Simulation summary

[SevenNet-0 (machine-learned potential)] HfZr2PtAu2Al3 (Amm2): VRH shear modulus G = 20.47 GPa, Young's modulus (Voigt–Reuss–Hill average) = 58.38 GPa, Voigt-Reuss-Hill Poisson ratio ν_VRH = 0.426
[MS-B86bl] Pd3AuBi6Sb2 (R-3): theoretical energy gap = 0.00 eV
[DFT (r2SCAN)] FeSi-type RuGe, Cl substitutional on Ge (Cl_Ge), 25% Cl substitution: unit-cell parameter a = 4.941 Å, mean distance between the dopant and its 13 nearest neighbours = 2.897 Å, ΔV_atom/V_atom = 5.451 %
[DFT-PBEsol] RhPtAl2 (Cmmm): density of states within about 0.4 eV of the Fermi energy = 0.317 states/eV per atom